Relaxed structures from a DFT study of these cases:
- a Si dangling bond (backed by three N) with added O near the interface of Si3N4 on the polar faces of GaN
- a Si dangling bond (backed by three N) near the interface of Si3N4 on the polar faces of GaN

They can include metastable forms and reference structures, such as a clean host or a free molecule. Learned potentials proposed many of the starting structures, and made any amorphous part.

A periodic cell (Ga75H20N146OSi50, net moment 1 μB), relaxed in r2SCAN:
292
Lattice="11.4786 0 0 -0.4415 11.4701 0 -0.2932 -0.2245 23.9293" pbc="T T T"
H 7.297 10.337 0.025
N 10.169 1.263 0.445
N 0.055 6.648 0.562
N 9.247 4.423 0.746
N 6.19 5.05 0.664
N 1.707 0.45 0.843
N 7.024 1.988 0.806
N 3.88 2.719 0.835
N 2.189 8.868 0.831
N 10.559 9.659 0.786
N 4.317 11.092 0.784
N 0.825 3.588 0.867
N 3.084 5.785 0.86
N 8.338 7.388 0.934
N 5.295 8.1 0.868
N 7.439 10.43 1.018
Ga 8.773 2.513 1.271
Ga 9.255 11.003 1.316
Ga 6.54 0.292 1.443
Ga 0.42 1.698 1.355
Ga 5.722 3.199 1.389
Ga 4.784 6.285 1.363
Ga 1.813 7.041 1.366
Ga 10.163 7.864 1.361
Ga 0.864 10.199 1.385
Ga 3.395 0.909 1.46
Ga 2.634 4.093 1.475
Ga 11.008 4.892 1.453
Ga 7.889 5.594 1.451
Ga 3.94 9.343 1.495
Ga 7.022 8.638 1.555
N 0.377 1.756 3.338
N 8.819 2.518 3.282
N 5.68 3.287 3.348
N 10.131 7.862 3.32
N 9.242 10.954 3.3
N 6.55 0.213 3.398
N 3.496 0.961 3.407
N 2.602 4.015 3.414
N 11 4.846 3.365
N 7.897 5.567 3.372
N 4.844 6.331 3.351
N 1.718 7.101 3.351
N 3.93 9.373 3.412
N 0.836 10.137 3.361
N 7.022 8.63 3.46
Ga 1.701 0.464 3.987
Ga 10.115 1.25 3.997
Ga 7.032 2.013 3.953
Ga 3.93 2.748 4.025
Ga 0.833 3.519 4.005
Ga 9.233 4.283 3.983
Ga 6.125 5.052 4.013
Ga 3.056 5.822 3.974
Ga -0.026 6.618 4.026
Ga 8.372 7.352 4.014
Ga 5.252 8.092 4.05
Ga 2.141 8.874 4.021
Ga 10.551 9.664 3.978
Ga 7.475 10.445 4.004
Ga 4.364 11.168 4.055
N 7.02 1.999 5.926
N 9.23 4.286 5.935
N 3.04 5.816 5.942
N 10.543 9.658 5.938
N 1.703 0.467 5.961
N 10.109 1.234 5.96
N 3.921 2.752 5.975
N 0.828 3.519 5.959
N 6.13 5.044 5.955
N -0.05 6.594 5.97
N 8.358 7.355 5.955
N 5.242 8.103 5.985
N 2.144 8.885 5.969
N 7.468 10.425 5.957
N 4.357 11.168 5.998
Ga 6.574 0.219 6.596
Ga 3.461 0.975 6.619
Ga 0.395 1.74 6.627
Ga 8.776 2.502 6.584
Ga 5.69 3.255 6.591
Ga 2.595 4.034 6.598
Ga 10.995 4.797 6.592
Ga 7.898 5.564 6.562
Ga 4.799 6.309 6.599
Ga 1.729 7.094 6.594
Ga 10.117 7.888 6.603
Ga 7.018 8.635 6.573
Ga 3.909 9.378 6.608
Ga 0.823 10.161 6.621
Ga 9.229 10.921 6.611
N 8.766 2.501 8.537
N 5.676 3.242 8.542
N 11 4.795 8.544
N 7.888 5.571 8.499
N 4.795 6.293 8.546
N 1.724 7.092 8.536
N 7.004 8.632 8.517
N 3.899 9.362 8.548
N 6.556 0.2 8.558
N 3.454 0.974 8.575
N 0.398 1.733 8.599
N 2.587 4.025 8.558
N 10.116 7.91 8.552
N 0.824 10.154 8.592
N 9.222 10.913 8.571
Ga 9.212 4.304 9.126
Ga -0.048 6.606 9.139
Ga 8.341 7.359 9.121
Ga 5.241 8.088 9.137
Ga 10.094 1.231 9.195
Ga 7 1.983 9.187
Ga 3.905 2.757 9.217
Ga 0.842 3.52 9.243
Ga 6.136 5.022 9.155
Ga 3.019 5.805 9.201
Ga 2.141 8.862 9.22
Ga 7.451 10.401 9.187
Ga 4.325 11.146 9.173
Ga 1.716 0.448 9.282
Ga 10.553 9.683 9.285
N 9.197 4.337 11.049
N 8.343 7.375 11.036
N 10.068 1.241 11.136
N 6.141 4.984 11.105
N 3.001 5.803 11.148
N -0.065 6.635 11.059
N 5.245 8.048 11.073
N 4.278 11.094 11.109
N 6.994 1.96 11.156
N 3.897 2.761 11.174
N 0.829 3.529 11.242
N 2.144 8.829 11.177
N 7.431 10.392 11.155
N 1.721 0.43 11.263
N 10.555 9.74 11.319
Ga 6.477 0.154 11.712
Ga 8.776 2.56 11.695
Ga 10.957 4.867 11.653
Ga 7.871 5.618 11.713
Ga 4.796 6.252 11.698
Ga 10.087 7.897 11.738
Ga 6.997 8.585 11.702
Ga 3.929 9.282 11.745
Ga 5.67 3.218 11.775
Ga 1.666 7.05 11.82
Ga 3.493 0.965 11.862
Ga 0.354 1.711 11.852
Ga 2.603 4.054 11.93
Ga 9.128 10.998 11.869
Ga 0.929 10.105 12.002
H 3.765 1.122 13.444
H 0.217 1.514 13.391
N 6.102 -0.014 13.543
N 8.948 2.934 13.549
N 10.778 5.19 13.584
N 8.066 5.753 13.632
N 5.006 6.095 13.592
N 9.972 7.809 13.636
N 6.97 8.268 13.59
N 1.373 7.119 13.746
N 4.043 8.672 13.735
N 2.948 4.272 13.81
N 9.024 -0.02 13.929
N 5.577 3.128 13.871
N 1.562 9.814 13.939
H -0.023 4.531 13.998
H 6.549 3.378 14.093
Si 9.14 4.555 14.084
H 4.245 9.609 14.119
Si 8.378 7.396 14.15
Si 5.478 7.603 14.188
Si -0.249 6.824 14.275
H 0.462 2.659 14.44
Si 4.555 4.647 14.355
Si 2.363 8.329 14.471
H 9.327 10.952 14.478
Si 5.599 1.316 14.571
Si 6.958 11.153 14.613
Si 8.838 1.696 14.709
N 0.556 3.397 15.143
Si 0.882 10.585 15.234
N 7.258 1.353 15.28
Si 2.174 3.908 15.282
N 1.523 0.788 15.523
N 10.651 10.632 15.637
N 9.198 4.298 15.751
N 4.644 0.452 15.892
N 10.102 1.819 15.914
N 3.361 2.753 15.882
N 5.66 7.632 15.9
N 8.426 7.801 15.861
N 6.575 10.143 15.914
N -0.441 6.741 16.026
N 4.716 4.84 16.087
Si 10.623 3.446 16.162
N 2.777 8.023 16.154
Si -0.104 0.773 16.284
Si 3.017 1.183 16.293
H 9.008 5.063 16.385
N 1.957 5.236 16.442
Si 7.011 8.554 16.445
Si 9.722 7.489 16.936
Si 4.343 7.934 16.884
N 1.236 9.97 16.858
Si 5.255 10.842 16.897
H 6.433 2.026 17.04
Si 4.567 3.348 16.977
Si 3.465 5.396 17.216
Si 0.486 5.75 17.16
Si -0.418 10.127 17.251
N 4.205 9.579 17.501
N -0.38 4.189 17.602
Si 2.473 9.157 17.584
N 5.699 2.327 17.687
N 2.583 1.383 17.941
N 10.22 8.872 17.92
N -0.148 0.241 17.983
H 6.714 5.739 18.022
N 9.275 6.332 18.131
N 4.03 6.725 18.102
N 6.83 0.075 18.156
N 7.05 8.729 18.154
H 9.045 2.074 18.262
N 3.609 4.035 18.263
H 2.003 0.665 18.352
N 0.497 6.786 18.567
Si 7.35 10.323 18.88
N 9.714 2.145 19.032
Si 2.737 2.752 18.965
Si 10.144 3.852 19.046
Si 7.85 5.771 18.962
Si 5.871 1.221 19.108
N 2.05 8.869 19.317
Si 10.391 0.628 19.407
Si 10.484 6.468 19.37
N 8.47 4.268 19.476
N 8.96 10.65 19.505
Si 10.074 9.268 19.631
Si 6.48 8.082 19.724
Si 4.08 6.435 19.844
N 4.949 -0.112 19.931
Si 1.454 7.334 19.932
N 1.374 3.068 19.993
N 3.925 2.293 20.095
N 10.971 4.963 20.079
N 2.429 5.952 20.238
N 4.832 7.995 20.232
N 6.423 2.414 20.292
N 7.456 6.813 20.293
N 9.857 7.748 20.317
N 6.641 9.72 20.324
N 2.14 0.345 20.502
N 5.132 5.164 20.515
Si 1.146 4.697 20.63
N -0.057 9.902 20.571
Si 1.697 10.084 20.58
Si 7.877 3.176 20.711
Si 5.029 3.386 20.729
Si 3.788 0.735 20.791
Si 4.76 9.724 20.793
N 10.984 0.976 21.111
Si 1.141 1.629 21.061
H -0.432 10.685 21.117
Si 8.662 7.339 21.486
N 0.644 7.427 21.592
H 0.084 8.277 21.582
N 3.105 9.849 21.673
O 5.44 5.767 21.878
Si 7.245 10.051 21.927
N 8.368 0.23 22.198
N 7.511 4.023 22.252
N 0.818 4.873 22.343
N 8.185 8.707 22.348
N 4.7 3.425 22.425
N 9.552 6.016 22.391
N 5.509 10.111 22.4
N 4.054 0.871 22.471
Si 9.785 1.307 22.462
N 1.727 2.32 22.542
H 7.591 0.74 22.639
N 10.237 3.066 22.586
Si -0.159 6.258 22.672
Si 9.065 4.38 22.913
Si 5.925 4.521 22.884
Si 3.486 2.356 23.044
Si 4.029 10.777 22.958
Si 0.464 3.387 23.076
H 1.951 8.641 23.738
H 10.193 9.415 23.695
H 5.043 7.954 23.778
H 7.994 7.34 23.853

A periodic cell (Ga75H20N146OSi50, charge +1), relaxed in r2SCAN:
292
Lattice="11.4786 0 0 -0.4415 11.4701 0 -0.2932 -0.2245 23.9293" pbc="T T T"
H 7.228 10.279 0.018
N 10.153 1.23 0.439
N 0.019 6.629 0.542
N 9.172 4.402 0.686
N 6.985 1.956 0.793
N 3.829 2.708 0.84
N 0.749 3.564 0.838
N 6.12 4.971 0.767
N 2.156 8.855 0.821
N 10.528 9.633 0.775
N 4.294 11.089 0.778
N 1.676 0.437 0.879
N 3.034 5.769 0.934
N 8.288 7.348 0.924
N 5.253 8.081 0.898
N 7.408 10.396 1.005
Ga 8.725 2.499 1.252
Ga 10.11 7.839 1.342
Ga 9.219 10.967 1.312
Ga 6.525 0.264 1.447
Ga 0.375 1.687 1.367
Ga 5.691 3.172 1.399
Ga 10.933 4.874 1.422
Ga 4.769 6.268 1.389
Ga 1.751 7.043 1.377
Ga 0.826 10.168 1.381
Ga 3.383 0.898 1.462
Ga 2.564 4.052 1.478
Ga 7.827 5.555 1.459
Ga 3.915 9.328 1.479
Ga 6.98 8.605 1.554
N 0.347 1.738 3.337
N 8.788 2.501 3.267
N 10.958 4.829 3.34
N 10.095 7.844 3.304
N 9.212 10.935 3.291
N 6.526 0.192 3.398
N 3.465 0.943 3.406
N 5.647 3.253 3.364
N 2.56 3.997 3.412
N 7.865 5.545 3.38
N 4.8 6.308 3.376
N 1.682 7.087 3.351
N 3.9 9.36 3.402
N 0.806 10.121 3.351
N 6.993 8.608 3.461
Ga 1.673 0.447 3.99
Ga 10.079 1.231 3.991
Ga 7.004 1.991 3.959
Ga 3.899 2.729 4.03
Ga 0.79 3.507 4.003
Ga 9.199 4.264 3.983
Ga 6.091 5.025 4.016
Ga 3.018 5.804 3.985
Ga -0.067 6.6 4.016
Ga 8.34 7.331 4.014
Ga 5.219 8.077 4.049
Ga 2.118 8.863 4.019
Ga 10.519 9.643 3.971
Ga 7.448 10.421 4.003
Ga 4.339 11.149 4.054
N 7.001 1.984 5.93
N 9.209 4.271 5.933
N 3.014 5.801 5.947
N 10.524 9.644 5.93
N 1.681 0.453 5.96
N 10.087 1.22 5.954
N 3.895 2.739 5.978
N 0.803 3.506 5.955
N 6.107 5.029 5.959
N -0.072 6.579 5.961
N 8.338 7.34 5.955
N 5.219 8.091 5.986
N 2.123 8.872 5.966
N 7.448 10.411 5.956
N 4.337 11.155 5.997
Ga 6.555 0.205 6.596
Ga 3.441 0.96 6.621
Ga 0.373 1.727 6.624
Ga 8.757 2.489 6.584
Ga 5.669 3.241 6.591
Ga 2.571 4.02 6.601
Ga 10.973 4.786 6.591
Ga 7.877 5.55 6.561
Ga 4.778 6.296 6.598
Ga 1.706 7.082 6.593
Ga 10.096 7.875 6.598
Ga 6.997 8.62 6.571
Ga 3.889 9.366 6.609
Ga 0.803 10.147 6.619
Ga 9.21 10.907 6.606
N 8.757 2.493 8.538
N 5.663 3.234 8.545
N 10.99 4.787 8.544
N 7.876 5.562 8.499
N 4.784 6.285 8.548
N 1.715 7.084 8.536
N 10.107 7.901 8.549
N 6.993 8.623 8.517
N 6.544 0.191 8.559
N 3.442 0.964 8.578
N 0.387 1.725 8.598
N 2.575 4.015 8.561
N 3.889 9.353 8.55
N 0.815 10.145 8.592
N 9.213 10.906 8.568
Ga 9.202 4.298 9.125
Ga -0.057 6.598 9.137
Ga 8.331 7.351 9.117
Ga 5.232 8.08 9.138
Ga 10.084 1.224 9.193
Ga 6.992 1.975 9.184
Ga 3.894 2.747 9.215
Ga 0.83 3.511 9.24
Ga 6.126 5.015 9.154
Ga 3.011 5.796 9.199
Ga 2.132 8.856 9.22
Ga 7.442 10.393 9.181
Ga 4.316 11.138 9.172
Ga 1.704 0.439 9.283
Ga 10.543 9.676 9.278
N 8.345 7.374 11.035
N 10.066 1.241 11.136
N 9.198 4.338 11.051
N 6.142 4.983 11.11
N -0.057 6.632 11.059
N 5.246 8.044 11.078
N 4.277 11.09 11.112
N 6.994 1.957 11.156
N 3.896 2.753 11.178
N 0.83 3.526 11.244
N 3.007 5.796 11.154
N 2.146 8.827 11.181
N 7.432 10.39 11.152
N 1.718 0.425 11.271
N 10.555 9.738 11.315
Ga 10.959 4.865 11.649
Ga 6.479 0.15 11.705
Ga 8.776 2.562 11.694
Ga 7.874 5.621 11.711
Ga 4.801 6.25 11.702
Ga 10.092 7.894 11.727
Ga 7 8.585 11.7
Ga 3.932 9.279 11.746
Ga 5.671 3.215 11.765
Ga 1.676 7.048 11.814
Ga 3.492 0.957 11.864
Ga 0.35 1.709 11.856
Ga 2.605 4.045 11.918
Ga 9.13 10.996 11.858
Ga 0.927 10.099 12.002
H 3.776 1.119 13.447
H 0.21 1.537 13.397
N 6.115 -0.014 13.54
N 8.947 2.947 13.549
N 10.792 5.196 13.585
N 8.08 5.773 13.633
N 5.014 6.099 13.605
N 10.003 7.813 13.629
N 6.986 8.28 13.594
N 1.414 7.103 13.749
N 4.061 8.672 13.748
N 2.969 4.26 13.822
N 9.038 -0.014 13.928
N 5.587 3.128 13.88
H -0.017 4.531 13.998
N 1.566 9.793 13.962
H 6.563 3.374 14.087
Si 9.149 4.568 14.081
Si 8.405 7.416 14.148
H 4.265 9.612 14.125
Si 5.5 7.611 14.199
Si -0.217 6.827 14.267
Si 4.585 4.645 14.366
H 0.459 2.678 14.456
Si 2.393 8.323 14.49
H 9.338 10.957 14.474
Si 5.623 1.318 14.562
Si 6.974 11.16 14.607
Si 8.847 1.704 14.703
N 0.555 3.412 15.166
N 7.269 1.36 15.274
Si 2.166 3.93 15.297
Si 0.9 10.589 15.25
N 1.534 0.8 15.498
N 10.677 10.644 15.677
N 9.202 4.327 15.751
N 4.664 0.475 15.895
N 10.105 1.835 15.907
N 3.345 2.767 15.892
N 5.699 7.641 15.911
N 8.476 7.853 15.856
N 6.592 10.165 15.918
N -0.379 6.783 16.019
N 4.732 4.834 16.098
Si 10.609 3.461 16.181
N 2.812 8.022 16.182
Si -0.096 0.803 16.277
Si 3.031 1.171 16.268
H 9.039 5.12 16.358
N 1.97 5.253 16.443
Si 7.046 8.583 16.438
Si 9.811 7.581 16.9
Si 4.387 7.925 16.916
N 1.294 10.023 16.892
Si 5.28 10.862 16.907
Si 4.58 3.345 16.983
H 6.455 2.05 17.058
Si 3.477 5.407 17.227
Si 0.5 5.753 17.167
Si -0.357 10.196 17.298
N 4.248 9.584 17.516
N 11.075 4.208 17.622
Si 2.515 9.163 17.601
N 5.723 2.351 17.709
H 6.815 6.025 17.835
N 2.608 1.345 17.923
N 10.308 8.913 17.942
N -0.13 0.318 18.002
N 9.404 6.433 18.095
N 4.089 6.7 18.132
N 7.098 8.771 18.147
N 6.861 0.116 18.162
N 3.545 3.989 18.212
H 2.024 0.617 18.312
H 8.759 2.135 18.625
N 0.602 6.746 18.598
Si 7.93 5.988 18.794
Si 2.687 2.714 18.947
Si 7.383 10.362 18.875
Si 5.916 1.258 19.143
N 9.648 2.203 19.117
Si 10.066 3.883 19.06
N 8.366 4.427 19.347
N 2.107 8.847 19.333
Si 10.371 0.685 19.417
Si 10.568 6.507 19.385
N 8.989 10.675 19.496
Si 10.11 9.296 19.644
Si 6.509 8.142 19.711
N 4.986 -0.072 19.944
Si 4.288 6.314 19.892
Si 1.604 7.269 19.943
N 1.322 3.03 19.972
N 3.833 2.28 20.115
N 10.943 4.971 20.084
N 5.429 4.889 20.157
N 7.499 6.871 20.235
N 4.895 7.972 20.237
N 6.4 2.478 20.344
N 2.569 5.864 20.276
N 9.889 7.769 20.323
N 6.657 9.765 20.314
N 2.14 0.317 20.495
Si 7.138 4.031 20.455
Si 1.143 4.656 20.625
N -0.027 9.881 20.602
Si 1.72 10.061 20.579
Si 3.777 0.718 20.798
Si 4.899 3.349 20.782
Si 4.793 9.735 20.804
N 10.989 0.936 21.131
Si 1.129 1.591 21.056
H -0.391 10.688 21.126
Si 8.678 7.374 21.485
H 0.159 8.232 21.524
N 0.689 7.361 21.555
N 3.141 9.885 21.666
Si 7.266 10.107 21.916
N 8.359 0.302 22.141
N 7.346 4.293 22.176
N 0.779 4.827 22.333
N 8.227 8.77 22.317
N 4.512 3.618 22.42
N 9.537 6.022 22.361
N 5.537 10.164 22.397
H 7.567 0.825 22.535
N 4.067 0.929 22.473
Si 9.799 1.264 22.499
N 1.663 2.286 22.545
N 10.115 3.036 22.517
O 5.344 6.282 22.541
Si -0.176 6.233 22.653
Si 8.947 4.393 22.84
Si 5.733 4.804 22.935
Si 3.428 2.398 23.049
Si 0.368 3.346 23.045
Si 4.054 10.821 22.96
H 1.922 8.619 23.728
H 10.152 9.39 23.683
H 7.91 7.253 23.842
H 5.023 7.768 23.801

A periodic cell (Ga75H20N146OSi50, charge +1), relaxed in r2SCAN:
292
Lattice="11.4786 0 0 -0.4415 11.4701 0 -0.2932 -0.2245 23.9293" pbc="T T T"
H 7.235 10.351 0.018
N 10.156 1.235 0.454
N 6.106 5.079 0.542
N 0.004 6.639 0.546
N 9.165 4.413 0.685
N 1.682 0.446 0.831
N 6.992 1.986 0.756
N 3.846 2.735 0.789
N 0.74 3.565 0.838
N 3.03 5.788 0.82
N 2.154 8.868 0.824
N 10.532 9.652 0.781
N 4.295 11.101 0.785
N 8.295 7.396 0.905
N 5.252 8.109 0.858
N 7.407 10.434 1.007
Ga 8.728 2.508 1.26
Ga 5.696 3.221 1.323
Ga 4.725 6.297 1.344
Ga 9.225 10.978 1.329
Ga 6.516 0.302 1.446
Ga 3.368 0.915 1.45
Ga 0.399 1.682 1.375
Ga 2.576 4.098 1.439
Ga 10.94 4.89 1.425
Ga 7.811 5.604 1.387
Ga 1.766 7.043 1.357
Ga 10.121 7.861 1.355
Ga 0.836 10.197 1.387
Ga 6.98 8.642 1.547
Ga 3.902 9.348 1.494
N 0.349 1.752 3.338
N 8.789 2.517 3.258
N 5.652 3.296 3.295
N 10.957 4.845 3.335
N 7.853 5.567 3.317
N 4.806 6.333 3.326
N 1.684 7.101 3.336
N 10.099 7.861 3.308
N 9.213 10.951 3.298
N 6.524 0.221 3.391
N 3.47 0.968 3.391
N 2.563 4.016 3.378
N 6.99 8.633 3.448
N 3.9 9.378 3.406
N 0.809 10.139 3.357
Ga 6.998 2.024 3.939
Ga 1.679 0.464 3.99
Ga 10.084 1.25 3.993
Ga 3.904 2.758 3.999
Ga 0.799 3.523 3.991
Ga 9.191 4.289 3.959
Ga 6.09 5.054 3.988
Ga 3.021 5.82 3.961
Ga -0.059 6.616 4.013
Ga 8.337 7.348 3.994
Ga 5.22 8.092 4.041
Ga 2.113 8.873 4.018
Ga 10.525 9.661 3.978
Ga 7.445 10.445 4.002
Ga 4.337 11.173 4.049
N 6.998 2.006 5.91
N 0.807 3.523 5.943
N 9.206 4.29 5.911
N 6.108 5.047 5.932
N 3.02 5.816 5.926
N 8.337 7.353 5.935
N 10.524 9.66 5.932
N 1.686 0.47 5.957
N 10.088 1.237 5.951
N 3.902 2.758 5.952
N -0.069 6.593 5.955
N 5.221 8.103 5.974
N 2.125 8.885 5.963
N 7.448 10.428 5.95
N 4.338 11.172 5.989
Ga 7.877 5.566 6.55
Ga 6.554 0.224 6.588
Ga 3.445 0.982 6.614
Ga 0.377 1.745 6.619
Ga 8.755 2.508 6.572
Ga 5.668 3.26 6.581
Ga 2.577 4.036 6.588
Ga 10.974 4.799 6.58
Ga 4.779 6.31 6.589
Ga 1.711 7.093 6.587
Ga 10.097 7.887 6.591
Ga 6.999 8.634 6.564
Ga 3.891 9.381 6.603
Ga 0.806 10.162 6.618
Ga 9.211 10.923 6.605
N 8.757 2.505 8.526
N 5.664 3.246 8.534
N 2.579 4.027 8.549
N 10.992 4.796 8.534
N 7.878 5.573 8.488
N 4.785 6.295 8.538
N 1.719 7.092 8.53
N 10.107 7.911 8.54
N 6.997 8.633 8.508
N 3.892 9.366 8.543
N 6.546 0.205 8.55
N 3.446 0.98 8.571
N 0.39 1.739 8.592
N 0.817 10.157 8.588
N 9.214 10.917 8.565
Ga 9.204 4.307 9.117
Ga 6.128 5.026 9.148
Ga -0.056 6.608 9.13
Ga 8.335 7.361 9.114
Ga 5.234 8.089 9.131
Ga 10.087 1.237 9.187
Ga 6.992 1.988 9.178
Ga 3.896 2.762 9.218
Ga 0.837 3.524 9.238
Ga 3.012 5.804 9.201
Ga 2.133 8.865 9.214
Ga 7.442 10.405 9.177
Ga 4.317 11.151 9.169
Ga 1.707 0.452 9.278
Ga 10.545 9.684 9.276
N 9.202 4.34 11.043
N 8.351 7.377 11.031
N 10.072 1.248 11.13
N 6.145 4.988 11.102
N -0.059 6.639 11.052
N 5.25 8.049 11.068
N 7.433 10.397 11.148
N 4.28 11.1 11.108
N 6.996 1.966 11.152
N 3.897 2.767 11.183
N 0.84 3.536 11.243
N 3.006 5.8 11.156
N 2.145 8.835 11.173
N 1.719 0.436 11.262
N 10.557 9.741 11.313
Ga 10.964 4.87 11.64
Ga 6.48 0.158 11.705
Ga 8.78 2.565 11.689
Ga 7.877 5.622 11.706
Ga 4.802 6.255 11.697
Ga 10.096 7.898 11.735
Ga 7.005 8.589 11.694
Ga 3.933 9.285 11.736
Ga 5.674 3.223 11.765
Ga 1.673 7.055 11.81
Ga 3.491 0.967 11.866
Ga 0.357 1.72 11.851
Ga 9.134 11.001 11.851
Ga 2.611 4.058 11.954
Ga 0.93 10.111 11.999
H 3.752 1.123 13.445
H 0.223 1.558 13.396
N 6.13 0.003 13.545
N 8.96 2.939 13.547
N 10.802 5.186 13.579
N 8.085 5.756 13.627
N 5.02 6.101 13.596
N 10.002 7.802 13.64
N 6.994 8.274 13.585
N 1.404 7.112 13.741
N 4.058 8.681 13.724
N 9.052 -0.016 13.924
N 5.602 3.132 13.896
N 2.985 4.244 13.867
N 1.565 9.817 13.949
H 0.006 4.531 13.983
H 6.58 3.381 14.093
Si 9.161 4.56 14.075
Si 8.402 7.397 14.145
H 4.26 9.618 14.108
Si 5.495 7.617 14.18
Si -0.213 6.816 14.269
H 0.52 2.71 14.45
Si 4.594 4.658 14.371
Si 2.38 8.338 14.466
H 9.355 10.956 14.466
Si 5.653 1.33 14.578
Si 6.989 11.152 14.608
Si 8.867 1.696 14.7
N 0.601 3.426 15.18
N 7.295 1.353 15.291
Si 0.918 10.601 15.253
Si 2.218 3.927 15.35
N 1.558 0.817 15.512
N 9.228 4.319 15.747
N 10.687 10.657 15.665
N 4.673 0.493 15.896
N 10.125 1.837 15.91
N 5.676 7.648 15.885
N 8.464 7.802 15.862
N 6.605 10.146 15.909
N -0.372 6.728 16.034
N 3.382 2.815 16.055
N 4.79 4.862 16.119
N 2.781 8.038 16.144
Si 10.642 3.457 16.157
Si -0.077 0.802 16.287
Si 3.047 1.196 16.3
H 9.056 5.102 16.363
Si 7.032 8.549 16.43
N 2.038 5.186 16.575
Si 9.788 7.509 16.914
Si 4.361 7.935 16.893
N 1.273 10.018 16.9
Si 5.27 10.835 16.877
Si 4.701 3.381 16.991
H 6.532 2.035 17.087
Si 0.537 5.738 17.195
Si 3.57 5.498 17.26
Si -0.385 10.165 17.281
N 4.219 9.596 17.48
N -0.363 4.151 17.622
Si 2.5 9.145 17.593
N 5.789 2.342 17.722
N 2.547 1.373 17.927
H 6.791 5.813 17.868
N 10.275 8.877 17.924
N -0.166 0.29 18.009
N 9.36 6.35 18.11
N 4.066 6.804 18.137
N 7.057 8.71 18.145
N 6.82 0.055 18.156
H 1.957 0.665 18.343
H 8.918 2.076 18.456
N 3.821 4.106 18.453
N 0.564 6.74 18.613
Si 7.891 5.856 18.842
Si 7.339 10.3 18.879
Si 2.779 2.681 18.98
Si 10.154 3.839 19.043
Si 5.813 1.147 19.116
N 9.608 2.148 19.211
N 2.071 8.849 19.335
Si 10.365 0.609 19.449
N 8.454 4.313 19.364
Si 10.536 6.457 19.391
N 8.954 10.624 19.507
N 4.685 4.577 19.613
Si 10.07 9.243 19.628
Si 6.447 8.061 19.697
N 4.05 2.049 19.938
N 4.519 11.227 19.938
N 1.477 3.043 20.04
Si 1.549 7.291 19.954
N 10.979 4.922 20.086
N 7.417 6.76 20.24
N 6.499 2.284 20.346
Si 4.24 6.211 20.29
N 9.832 7.721 20.306
N 4.846 7.936 20.294
N 6.646 9.683 20.322
N 2.476 5.907 20.364
N 2.118 0.293 20.491
Si 7.682 3.419 20.556
N -0.075 9.858 20.586
Si 1.671 10.031 20.584
Si 5.004 3.203 20.656
Si 1.172 4.674 20.666
Si 3.776 0.568 20.791
Si 4.762 9.647 20.821
N 10.989 0.923 21.146
Si 1.138 1.568 21.072
H -0.444 10.638 21.14
Si 8.632 7.308 21.459
N 0.631 7.382 21.581
H 0.068 8.23 21.556
N 3.094 9.856 21.689
O 5.133 5.877 21.775
Si 7.237 10.024 21.919
N 7.402 4.149 22.104
N 8.369 0.224 22.177
N 4.583 3.455 22.289
N 8.16 8.666 22.336
N 4.049 0.872 22.448
N 0.754 4.821 22.356
N 9.517 5.986 22.355
N 5.509 10.097 22.415
Si 9.802 1.212 22.536
N 10.094 3.005 22.506
N 1.666 2.272 22.552
H 7.598 0.717 22.65
Si 5.712 4.682 22.734
Si -0.192 6.233 22.669
Si 8.978 4.378 22.863
Si 3.427 2.342 23.011
Si 4.032 10.778 22.973
Si 0.375 3.336 23.054
H 1.917 8.646 23.731
H 10.173 9.408 23.689
H 7.96 7.389 23.829
H 5.004 7.963 23.769
